3C-carborundum by DFT (PBE) => energy relative to the Cm structure -724.0 meV/atom
rhombohedral ordered Mg0.5Zn0.5O (R-3m, #166) by rigid-ion Morse (force field) => energy relative to the Cm structure -95.27 meV/atom
hexagonal ZnS (zinc(II) sulfide) (P6_3/mmc, #194) by MACE-MPA-0 (machine-learned potential) => energy relative to the Cm structure 319.0 meV/atom
rhombohedral ordered Mg0.5Cd0.5Te (R3m, #160) by SevenNet-l3i5 (machine-learned potential) => energy relative to the Cm structure -1.81 meV/atom